Calculated properties

PBEsol+SOC run on monoclinic MnNiS4 [C2/m], isolated sheet, 2 layers finished: magnetization M = 0.4 μB per atom
r2SCAN run on Au4InGa2, (10-11) film, about 11 Å thick (on the ordered crystal's own axes) finished: work function φ = 4.5 eV
PBEsol run on Nb4B2SnGe [P-6m2], (11-20) surface, 6.5 Å film finished: E_surf = 2.7 J/m^2
r2SCAN+rVV10 run on Ag2Ga2S3Te [C2], Ge substituting for Ga, 1 in 8 (remark: doubtful: it includes the strain energy of another functional's geometry) finished: substitution energy = 2.0 eV
LDA run on IrPt2 [P-3m1], (10-10) surface, 7.2 Å film (remark: doubtful: it includes the strain energy of another functional's geometry) finished: E_surf = 2.5 J/m^2
PBEsol run on tetragonal ordered In0.5Ga0.5Bi(110) slab [I-42d], 6.9 Å film finished: calculated band gap = 0.0 eV
MACE-MPA-0 (machine-learned potential) run on rhombohedral Pb2HfZrO6 [R-3] finished: volume per atom = 14 A^3/atom
PBEsol run on tetragonal SrMnSb2(100) slab [P4/nmm], 4.4 Å film (remark: not the ground state) finished: E_surf = 0.6 J/m^2
r2SCAN+SOC run on monoclinic Ca3Au4Ge2(110) slab [C2/m], 8.2 Å film (remark: doubtful: it includes the strain energy of another functional's geometry) finished: E_surf = 1.0 J/m^2
r2SCAN+rVV10 run on triclinic MgPd3P [P-1], neutral Pd antisite on the P site (Pd_P), 30-atom cell finished: average DOS within approximately ±0.4 eV of the Fermi level = 0.389 states/eV per atom
HSE06 run on trigonal Nb4V2C3(10-10) slab [P31m], 4.6 Å film (remark: doubtful: it includes the strain energy of another functional's geometry) finished: E_surf = 3.3 J/m^2
MACE-MPA-0+D3(BJ) (machine-learned potential) run on 2H-molybdenum diselenide [P6_3/mmc], Sn substitutional on Mo (Sn_Mo), 1 in 8 finished: substitution energy = 3.5 eV
HSE06 run on cubic iron monosilicide(110) slab [Pm-3m], 5.8 Å film finished: average DOS within approximately ±0.2 eV of the Fermi level = 0.314 states/eV per atom
PBEsol run on NbMoN [P3m1] finished: lowest zone-center optical phonon frequency (negative if imaginary) = 130.3 1/cm
PET-MAD-S 1.6 (machine-learned potential) run on orthorhombic YLuS3 [Cmcm] finished: bulk modulus = 85 GPa
LDA run on orthorhombic CaMn2NAs [Cmcm], neutral missing Ca atom (v_Ca), 30-atom cell, from the pure elements (remark: doubtful: it includes the strain energy of another functional's geometry) finished: energy of formation = 4.5 eV
HISS run on orthorhombic copper indium sulfide(010) slab [Pna2_1], 3.9 Å film finished: calculated smallest direct gap = 2.720 eV [observed: bulk CuInS2 (I-42d): band gap = 1.53 eV (bulk)]
r2SCAN run on orthorhombic Nb3Ru(010) slab [Cmcm], 9.0 Å film finished: average DOS within approximately ±0.2 eV of the Fermi level = 1.022 states/eV per atom
HSE06 run on AuBi2Sb [R-3m], (10-10) surface, 3.7 Å film finished: work function φ = 4.4 eV
r2SCAN run on monoclinic Y2Pt2In3(110) slab [C2/m], 11.9 Å film finished: work function φ = 3.4 eV
PBEsol run on trigonal NiI3 [P321] finished: average DOS within approximately ±0.4 eV of the Fermi level = 1.035 states/eV per atom, spin polarization near EF = -4.81 %, highest spin moment of any atom = 0.464 μ_B
SG4 run on hexagonal Ti2Al(10-10) slab [P-62m], 13.0 Å film finished: average DOS within approximately ±0.2 eV of the Fermi level = 0.816 states/eV per atom
rVV10 run on orthorhombic iron tetrachloride [Cmmm], neutral Fe antisite on the Cl site (Fe_Cl) (1-fold site), 30-atom cell (remark: doubtful) finished: M_tot per cell = 0.410 μ_B, highest spin moment of any atom = 3.488 μ_B
r2SCAN run on tetragonal ordered In0.625Ga0.375Te [I4/mmm], neutral missing Ga atom (v_Ga) (site 2 of 2), 32-atom cell finished: mean outward relaxation of the nearest neighbours around the defect = 0.064 Å, largest atomic shift in the host crystal = 0.077 Å
AM05 run on monoclinic CdZn5S5Se [Cm], neutral missing Zn atom (v_Zn) (site 2 of 5), 36-atom cell, from the pure elements (remark: doubtful: it includes the strain energy of another functional's geometry) finished: energy of formation = 3.8 eV
r2SCAN run on Ca3Pd2Ga3Ge [P31m], neutral Ga vacancy, 27-atom cell finished: mean outward relaxation of the nearest neighbours around the defect = 0.029 Å, largest atomic shift in the host crystal = 0.389 Å
HSE06 run on hexagonal Mg3La3Ir2Au(10-10) slab [P-62m], 19.6 Å film (remark: doubtful: it includes the strain energy of another functional's geometry) finished: E_surf = 0.9 J/m^2
PBEsol run on Ga2AlP2Sb [Cm], (010) surface, 8.0 Å film finished: ionisation energy = 5.2 eV
r2SCAN run on LiScSi2O6 clinopyroxene [C2/c], P substitutional on O (P_O) (4-fold site), 1 in 24 finished: calculated max. energy gap near EF = 1.942 eV, calculated energy gap between occupied and unoccupied states = 1.323 eV
r2SCAN run on tetragonal YCu2Ga2 [P4/nmm] finished: E_form = -0.5 eV per atom
r2SCAN run on tetragonal Sc4AsTe3(100) slab [I4/mmm], 8.5 Å film finished: mean nearest-neighbor separation = 2.745 Å, distance between the top and bottom atomic planes of the slab = 6.245 Å, smallest interatomic separation = 2.554 Å
HISS run on monoclinic PbSnSSe [P2/m], neutral native Pb interstitial (Pb_i), 32-atom cell finished: calculated max. energy gap near EF = 0.344 eV, calculated energy gap between occupied and unoccupied states = 0.344 eV